{"compound": "K2SbH", "space_group": "I4mm", "method": "r2SCAN+rVV10", "calculated Eg [eV]": 1.64}